Calculated properties

NiRuSi, (001)-cut slab, around 10 Å in thickness, indices relative to the ordered structure's axes, outermost Ni exchanged for Pd; hybrid DFT (HSE06); density of states within about 0.2 eV of the Fermi energy: 0.461 states/eV per atom